Calculated properties

When a Zn atom (neighbours O at 1.84, 1.93 and 1.95 Å; nearest metal Zn at 2.82 Å; 2.22 Å from the defect) at an O vacancy (charge +1; the missing O was bonded to 1 In, 1 Ga and 2 Zn; nearest metals In at 1.8 Å, Zn at 2.2 Å, Zn at 2.6 Å, Ga at 3.0 Å and Ga at 3.6 Å) in amorphous In-Ga-Zn oxide (In:Ga:Zn = 3:1:2) is calculated with HSE06 on r2SCAN geometries (remark: not checked against measurements; a learned potential made the glass; the isotropic part lacks core polarization; this form is never the stable one in HSE06), the contact hyperfine coupling to the Zn-67 nucleus is 19.2 MHz, the zinc-67 principal hyperfine parameter A of smallest magnitude is 15.1 MHz, the principal ⁶⁷Zn HFCC (middle in magnitude) is 17.1 MHz and the ⁶⁷Zn hyperfine coupling Azz (largest-magnitude principal value) is 25.5 MHz.